Simulation summary

Crystal  Symmetry  System  Functional  Remark  Result
Li₂SiS₃  Cmc2₁, #36  8 GPa  PBEsol  without LO-TO splitting  top optical phonon 627 cm⁻¹
Ba₂Au₂SnSbGe₄  Amm2, #38  -  PET-OMat-S (machine-learned potential)  -  bulk modulus 55 GPa
Ga₅NP₄  I4̄, #82  -  r2SCAN  -  energy of formation -0.47 eV per atom
Ti₃W₅  Im3̄m, #229  -  PET-OMAD-S (machine-learned potential)  -  shear modulus (Hill average) 46.86 GPa; Young's modulus (Hill average) 130.8 GPa; elastic constant C11 271.2 GPa; elastic constant C12 178.2 GPa; elastic constant C44 47.07 GPa; Poisson's ratio (Hill average) 0.396